compound  case  functional  remark  ¹¹⁵In nuclear quadrupole coupling constant (C_Q) [MHz]  EFG asymmetry parameter η
low-density a-InGaZnO4 (ρ = 5.53 g/cm³)  In atom (bonded to 6 O; 2.64 Å from the defect) at interstitial H (charge +1; as a hydroxyl; nearest metals Zn at 2.4 Å, In at 2.6 Å, In at 2.7 Å, Ga at 2.9 Å and In at 3.4 Å)  r2SCAN  such values missed their lab check, which had only other elements; a learned potential made the glass; includes a lasting rearrangement of the glass  208  0.37